With r²SCAN, we obtain for monoclinic ordered ZnSn$_{0.5}$Si$_{0.5}$N$_{2}$ [Pc, monoclinic] a density of 5.87 g/cc, an E$_{hull}$ (compound itself excluded from the hull) of 12 meV atom⁻¹ and an atomisation energy per atom of 4.25 eV atom⁻¹.

Calculations on tetragonal ordered Ta$_{0.5}$Nb$_{0.5}$Al [I4/mmm, tetragonal] with r²SCAN yield a density of 8.19 g/cc, an E$_{hull}$ (compound itself excluded from the hull) of 75 meV atom⁻¹, an atomisation energy per atom of 5.70 eV atom⁻¹ and a density of states at the Fermi level of 0.39 per eV per atom.

With r²SCAN, we obtain for Th3MnSi5 [Imma] a density of 7.98 g/cc, an E$_{hull}$ (compound itself excluded from the hull) of 15 meV atom⁻¹, an atomisation energy per atom of 5.59 eV atom⁻¹ and a density of states at the Fermi level of 0.51 per eV per atom.

Calculations on NaMoO3 [Cmcm] with SCAN yield a density of 4.61 g/cc and a density of states at the Fermi level of 0.16 per eV per atom.

Calculations on rhombohedral Zr$_{28}$CuC$_{24}$ [R-3, rhombohedral] (non-spin-polarized) with r²SCAN yield a density of 6.47 g/cc, an atomisation energy per atom of 7.46 eV atom⁻¹ and a density of states at the Fermi level of 0.184 per eV per atom.

With r²SCAN, we obtain for orthorhombic YBi$_{3}$O$_{6}$ [Fmm2, orthorhombic] a density of 8.02 g/cc and an atomisation energy per atom of 4.69 eV atom⁻¹.

Calculations on TaNi6Te2 [Cmmm] with r²SCAN yield a density of 9.78 g/cc, an E$_{hull}$ (compound itself excluded from the hull) of 37 meV atom⁻¹, an atomisation energy per atom of 4.70 eV atom⁻¹ and a density of states at the Fermi level of 0.56 per eV per atom.

Calculations on hexagonal Ca$_{3}$C$_{24}$F$_{2}$ [P6/mmm, hexagonal] with r2SCAN+rVV10 yield a density of 2.40 g/cc, an E$_{hull}$ (compound itself excluded from the hull) of 89 meV atom⁻¹, an atomisation energy per atom of 7.08 eV atom⁻¹ and a density of states at the Fermi level of 0.21 per eV per atom.

With r²SCAN, we obtain for GePBr [Pnma] a density of 3.82 g/cc and an atomisation energy per atom of 3.15 eV atom⁻¹.

Calculations on monoclinic KBi$_{2}$ [P2$_{1}$/m, monoclinic] with r2SCAN+rVV10 yield a density of 7.01 g/cc, an atomisation energy per atom of 2.29 eV atom⁻¹ and a density of states at the Fermi level of 0.296 per eV per atom.

With r²SCAN, we obtain for Na5Ca7Co4N12 [Pm] a density of 3.18 g/cc, an E$_{hull}$ (compound itself excluded from the hull) of 33 meV atom⁻¹ and an atomisation energy per atom of 3.97 eV atom⁻¹.

With r²SCAN, we obtain for MnAs2 [Pnnm] a density of 6.12 g/cc and a density of states at the Fermi level of 0.315 per eV per atom.

Calculations on EuTiO3 [I4/mcm] with r²SCAN yield a density of 6.98 g/cc, an E$_{hull}$ (compound itself excluded from the hull) of -55 meV atom⁻¹ and an atomisation energy per atom of 6.54 eV atom⁻¹. In the lab, EuTiO3 (perovskite type, Pm-3m) shows a density of 6.952 g/cm³ (X-ray cell volume).

Calculations on Dy3Al5O12 [Ia-3d] with r²SCAN yield a density of 6.26 g/cc and an E$_{hull}$ (compound itself excluded from the hull) of -17 meV atom⁻¹. In the lab, Dy3Al5O12 (Ia-3d) shows a density of 6.2 g/cm³ (garnet).

With r²SCAN, we obtain for trigonal MgSc$_{4}$N$_{3}$F [P3m1, trigonal] a density of 3.56 g/cc, an E$_{hull}$ (compound itself excluded from the hull) of 66 meV atom⁻¹, an atomisation energy per atom of 5.72 eV atom⁻¹ and a density of states at the Fermi level of 0.21 per eV per atom.

With r²SCAN, we obtain for trigonal Mg$_{3}$Ga$_{6}$As$_{8}$ [P3m1, trigonal] a density of 4.73 g/cc and an atomisation energy per atom of 3.14 eV atom⁻¹.

Calculations on Mg2IrGa [F-43m] with r2SCAN+rVV10 yield a density of 8.35 g/cc, an E$_{hull}$ (compound itself excluded from the hull) of 152 meV atom⁻¹, an atomisation energy per atom of 3.89 eV atom⁻¹ and a density of states at the Fermi level of 0.38 per eV per atom.

With r²SCAN, we obtain for cubic zirconium monogermanide (ZrGe) [Fm-3m, cubic] a density of 6.65 g/cc, an E$_{hull}$ (compound itself excluded from the hull) of 20 meV atom⁻¹, an atomisation energy per atom of 5.64 eV atom⁻¹ and a density of states at the Fermi level of 0.20 per eV per atom.

With r²SCAN, we obtain for trigonal Ta$_{3}$C$_{2}$As$_{2}$ [P-3m1, trigonal] a density of 11.72 g/cc, an atomisation energy per atom of 6.80 eV atom⁻¹ and a density of states at the Fermi level of 0.403 per eV per atom.

Calculations on orthorhombic CaNi$_{2}$Ga [Pmma, orthorhombic] with r²SCAN yield a density of 5.71 g/cc, an E$_{hull}$ (compound itself excluded from the hull) of 31 meV atom⁻¹, an atomisation energy per atom of 3.91 eV atom⁻¹ and a density of states at the Fermi level of 0.66 per eV per atom.

Calculations on orthorhombic Pd$_{9}$Pt$_{2}$Ge$_{2}$Te$_{4}$ [Fmm2, orthorhombic] with OFR2 yield a density of 10.66 g/cc and a density of states at the Fermi level of 0.58 per eV per atom.

With r²SCAN, we obtain for TiVMoN3 [P-62c] a density of 7.02 g/cc, an E$_{hull}$ (compound itself excluded from the hull) of 12 meV atom⁻¹, an atomisation energy per atom of 6.17 eV atom⁻¹ and a density of states at the Fermi level of 0.07 per eV per atom.

With r²SCAN, we obtain for tetragonal Sc$_{5}$GeS$_{4}$ [I4/m, tetragonal] a density of 3.85 g/cc, an E$_{hull}$ (compound itself excluded from the hull) of 5 meV atom⁻¹, an atomisation energy per atom of 5.49 eV atom⁻¹ and a density of states at the Fermi level of 0.41 per eV per atom.

With r²SCAN, we obtain for hexagonal Mo$_{5}$As$_{2}$P$_{4}$ [P-6m2, hexagonal] a density of 7.34 g/cc, an E$_{hull}$ (compound itself excluded from the hull) of 33 meV atom⁻¹, an atomisation energy per atom of 4.87 eV atom⁻¹ and a density of states at the Fermi level of 0.37 per eV per atom.